Calculated properties

Formula; Space group; Case; Functional; Remark; Result
monoclinic ZrPtS4; P2/m; ε_[010] = -1%, uniaxial; PBE+D3(BJ); -; "m_h* (harmonic average over directions) 0.545 m₀; strain energy E_s 0.960 meV per atom; uniaxial stress (tension positive) -1.514 GPa"
tetragonal Al4P2AsSb; P-42m; -; r²SCAN; -; m_h* (harmonic average over directions) 0.282 m₀
YInAl2N4; Cm; -; PBE; doubtful; m_h* (harmonic average over directions) 0.677 m₀
cubic Rb2AgSbCl6; -; -; r2SCAN+D3(BJ); -; m_h* (harmonic average over directions) 0.384 m₀
trigonal La2ScAl3O9; P-3m1; -; r²SCAN; -; m_h* (harmonic average over directions) 0.808 m₀
trigonal ScBN2; P3m1; -; r²SCAN; -; m_h* (harmonic average over directions) 1.167 m₀
rhombohedral Cs2LiInCl6; R-3m; +1.6% equibiaxial strain in (0001), other strain components zero; PBEsol; -; "m_h* (harmonic average over directions) 1.689 m₀; strain energy E_s 1.561 meV per atom; ⟨σ_∥⟩ (tension positive) 0.655 GPa"
hexagonal TiSiO4 (titanium orthosilicate); P63mc; lattice parameters set to SnSiO4 values; AM05; doubtful; m_h* (harmonic average over directions) 1.671 m₀
MoS2 (molybdenum disulfide); -; freestanding sheet; LDA; -; m_h* (harmonic average over directions) 0.570 m₀
YSc4InN6; Cm; -1.5% uniaxial strain along [010]; r²SCAN; -; "m_h* (harmonic average over directions) 0.415 m₀; strain energy E_s 2.854 meV per atom; uniaxial stress (tension positive) -4.902 GPa"
monoclinic YGaAlN3; Cm; ε_[100] = -1.5%, uniaxial; mBJ; -; m_h* (harmonic average over directions) 1.293 m₀
orthorhombic BrF3 (bromine trifluoride); Cmc21; uniaxial strain ∥ [001]: +3%, transverse dimensions constant; PBEsol+D3; -; m_h* (harmonic average over directions) 1.921 m₀
Zn3S2Se; Cm; -1.6% uniaxial strain along [100]; r²SCAN; -; "m_h* (harmonic average over directions) 0.422 m₀; strain energy E_s 1.561 meV per atom; uniaxial stress (tension positive) -1.453 GPa"
orthorhombic Si2GeO6; C222; +2% equibiaxial strain in (001), other strain components zero; LDA; doubtful; "m_h* (harmonic average over directions) 2.801 m₀; strain energy E_s 8.143 meV per atom"
In2AlGaS6; Cm; -; PBE; -; m_h* (harmonic average over directions) 1.221 m₀
trigonal CsNaSeO4; P-3m1; -; AM05; doubtful; m_h* (harmonic average over directions) 5.334 m₀
rhombohedral Y2TlGaO6; R3; -; r²SCAN; -; m_h* (harmonic average over directions) 2.019 m₀
PbSrHfSnO6; Pmmm; at 9 GPa; vdW-DF-cx; -; m_h* (harmonic average over directions) 0.593 m₀
cubic Pb2HfTiO6; Fm-3m; -; PBEsol; -; m_h* (harmonic average over directions) 0.437 m₀
cubic hafnium oxide; -; -; LDA; -; m_h* (harmonic average over directions) 0.705 m₀
Ba2YInSe5; Cmc21; +1% biaxial strain in the (001) plane, other dimensions held; PBEsol; -; "m_h* (harmonic average over directions) 0.458 m₀; strain energy E_s 1.510 meV per atom; ⟨σ_∥⟩ (tension positive) 0.873 GPa"
rhombohedral Ti2Ni2GaP; R3m; -; r²SCAN; doubtful; m_h* (harmonic average over directions) 0.928 m₀
cubic Ba2TiPbO6; Fm-3m; -; revTPSS; -; m_h* (harmonic average over directions) 1.140 m₀
monoclinic WSSe; Cm; ε_[010] = +1.5%, uniaxial; PBE+D3(BJ); -; "m_h* (harmonic average over directions) 0.716 m₀; strain energy E_s 2.660 meV per atom; uniaxial stress (tension positive) 2.986 GPa"
rhombohedral ScAlO3 (scandium aluminate); R32; lattice parameters set to GaAlO3 values; AM05; -; m_h* (harmonic average over directions) 2.453 m₀
rhombohedral LaBiGa2O6; R32; -; PBEsol+U; -; m_h* (harmonic average over directions) 1.498 m₀
TiSi2GeO8; P-1; at 16 GPa; GLLB-SC; -; m_h* (harmonic average over directions) 1.705 m₀
cubic Sr2CaMoO6; Fm-3m; -; GLLB-SC; doubtful; m_h* (harmonic average over directions) 1.992 m₀
monoclinic TiWO5; Cc; biaxially strained by +1.6% in the (100) plane; PBE; -; "m_h* (harmonic average over directions) 3.247 m₀; strain energy E_s 3.569 meV per atom; ⟨σ_∥⟩ (tension positive) 3.271 GPa"
Ga6PAs5; Cm; -; r2SCAN+D3(BJ); -; m_h* (harmonic average over directions) 0.117 m₀
orthorhombic BaTeF6; Fdd2; ε_[010] = +2%, uniaxial; r²SCAN; doubtful; m_h* (harmonic average over directions) 4.774 m₀
Cs2LiVS4; Fddd; -; PBEsol; -; m_h* (harmonic average over directions) 2.054 m₀